Q: What does HSE06 give for the (010) facet of Bi₂SnIn₂Ca (Pmc2₁) (10.7 Å thick film)?
A: The DOS near E_F (about ±0.2 eV) is 0.272 states/eV per atom.

Q: What does r2SCAN give for the (110) surface of CoPt2Cu (P4/mmm) (5.7 Å film)?
A: The DOS near E_F (about ±0.2 eV) is 0.675 states/eV per atom, the near-E_F spin polarization is -44.60 % and the maximum site-projected spin moment is 2.319 Bohr magnetons.

Task: estimate the r2SCAN result for the (110) facet of GaNiV (I4mm) (11.3 Å thick film).
Answer: DOS near E_F (about ±0.2 eV) 0.847 states/eV per atom

Task: estimate the r2SCAN result for InFeTi₂ (P4/mmm).
Answer: DOS near E_F (about ±0.2 eV) 0.935 states/eV per atom and average electron speed at the Fermi level 2.117 10⁵ m/s

Q: What does r2SCAN give for a (0001)-oriented slab of Fe₆MgGe₄ (≈13-Å-thick layer with the outermost Ge substituted by Pb, indices in the ordered crystal's lattice basis)?
A: The DOS near E_F (about ±0.2 eV) is 0.469 states/eV per atom, the near-E_F spin polarization is 7.89 % and the maximum site-projected spin moment is 2.606 Bohr magnetons.

Q: What does MS1 give for the (001) facet of Pd₂Sr₃As₃ (Cmcm) (7.9 Å thick film)?
A: The DOS near E_F (about ±0.2 eV) is 0.627 states/eV per atom.

Q: What does r2SCAN give for Nb4Mn5Al (P4/mmm)?
A: The DOS near E_F (about ±0.2 eV) is 0.572 states/eV per atom, the near-E_F spin polarization is -60.32 % and the maximum site-projected spin moment is 1.241 Bohr magnetons.

Q: What does MS0 give for In₄PAs₃ (R3̄m)?
A: The DOS near E_F (about ±0.2 eV) is 0.540 states/eV per atom.

Q: What does HSE03 give for the (010) facet of ReSrBa₂O₆ (C2/m) (6.0 Å thick film) (remark: doubtful: the average over energy may be far from the value at the Fermi level itself, and can even change the other way)?
A: The DOS near E_F (about ±0.2 eV) is 0.527 states/eV per atom.

Q: What does HISS give for the (010) facet of Ca₃Sr₂Ba₄ (C2/m) (7.0 Å thick film)?
A: The DOS near E_F (about ±0.2 eV) is 1.412 states/eV per atom.

Q: What does HSE06 give for the (100) facet of Sc₅SiTe₄ (I4/m) (13.6 Å thick film)?
A: The DOS near E_F (about ±0.2 eV) is 0.501 states/eV per atom.

Q: What does MVS give for MoAlN2 (P3m1)?
A: The DOS near E_F (about ±0.2 eV) is 0.737 states/eV per atom and the average electron speed at the Fermi level is 2.299 10⁵ m/s.

Q: What does HSE06 give for the (101̄0) facet of Sn₆Cu₄AuCo (P3̄m1) (10.6 Å thick film) (remark: doubtful)?
A: The DOS near E_F (about ±0.2 eV) is 0.405 states/eV per atom.

Task: estimate the PBEsol result for a (100)-oriented slab of V₄N₃ (thickness ≈ 8 Å, Nb substituted for the outermost V).
Answer: DOS near E_F (about ±0.2 eV) 0.689 states/eV per atom

Q: What does r2SCAN give for the (101) facet of Nb₅Ta₄Hf (P4/mmm) (6.4 Å thick film)?
A: The DOS near E_F (about ±0.2 eV) is 1.173 states/eV per atom.

Task: estimate the v2-sregTM result for the (110) facet of IrTiO₄ (I4₁md) (6.9 Å thick film).
Answer: DOS near E_F (about ±0.2 eV) 0.630 states/eV per atom

Q: What does PBEsol+SOC give for the (100) surface of UPS (P4/nmm) (3.7 Å film)?
A: The DOS near E_F (about ±0.2 eV) is 1.596 states/eV per atom, the maximum site-projected spin moment is 2.093 Bohr magnetons and the maximum on-site orbital magnetic moment (absolute value) is 2.251 Bohr magnetons.

Task: estimate the HSE06 result for AlPd₇Ge₂ (I4/mmm).
Answer: DOS near E_F (about ±0.2 eV) 0.239 states/eV per atom

Task: estimate the LDA result for a (100)-oriented slab of Ni₅Pt₂Fe₂ (≈12-Å-thick layer with the outermost Ni substituted by Pd, indices in the ordered crystal's lattice basis).
Answer: DOS near E_F (about ±0.2 eV) 1.051 states/eV per atom, near-E_F spin polarization -61.36 % and maximum site-projected spin moment 2.814 Bohr magnetons

Q: What does r2SCAN give for Nb3V4Sn2 (P-3m1)?
A: The DOS near E_F (about ±0.2 eV) is 1.050 states/eV per atom.

Q: What does vdW-DF3-opt1 give for the (101) surface of Sr4Zn (I4/m) (14.9 Å film)?
A: The DOS near E_F (about ±0.2 eV) is 1.336 states/eV per atom.

Q: What does r2SCAN give for the (10-11) surface of La2AuAl6Ge4 (R-3m) (11.0 Å film) (remark: doubtful)?
A: The DOS near E_F (about ±0.2 eV) is 0.336 states/eV per atom.

Q: What does TM give for the (10-10) surface of MgLaAg2 (P63/mmc) (8.3 Å film)?
A: The DOS near E_F (about ±0.2 eV) is 0.840 states/eV per atom.

Q: What does HSE06 give for the (10-10) surface of Ba2Ag (P-3m1) (16.4 Å film)?
A: The DOS near E_F (about ±0.2 eV) is 0.834 states/eV per atom.

Q: What does HSE06 give for the (101̄0) facet of La₂CaTe₃ (P3̄m1) (11.7 Å thick film)?
A: The DOS near E_F (about ±0.2 eV) is 0.626 states/eV per atom.

Q: What does r²SCAN+SOC give for the (100) facet of RhIr (Pmmn) (12.1 Å thick film) (remark: doubtful)?
A: The DOS near E_F (about ±0.2 eV) is 1.278 states/eV per atom.

Q: What does r2SCAN give for ZrSc₄Mg (P4/mmm)?
A: The DOS near E_F (about ±0.2 eV) is 1.369 states/eV per atom.

Task: estimate the r2SCAN result for the (101) facet of Pt₅V₄Nb (P4/mmm) (10.7 Å thick film) (remark: doubtful: the cells may differ in a second way, such as a distortion that only some of them made, so their differences needn't come from the stated change).
Answer: DOS near E_F (about ±0.2 eV) 0.913 states/eV per atom

Task: estimate the PBEsol result for the (110) surface of Sr4ZnIn3 (P4/mmm) (8.3 Å film) (remark: doubtful).
Answer: DOS near E_F (about ±0.2 eV) 0.848 states/eV per atom

Task: estimate the vdW-DF2 result for the (10-10) surface of Y3CuGa2Al3 (P-62m) (12.0 Å film).
Answer: DOS near E_F (about ±0.2 eV) 0.487 states/eV per atom

Q: What does PBEsol give for the (001) facet of ScSi (Pnma) (7.9 Å thick film)?
A: The DOS near E_F (about ±0.2 eV) is 0.881 states/eV per atom.

Task: estimate the optPBE-vdW result for a (101)-oriented slab of Ir₂Ti₂Mg (slab thickness of about 11 Å, surface indexed in the ordered cell).
Answer: DOS near E_F (about ±0.2 eV) 0.770 states/eV per atom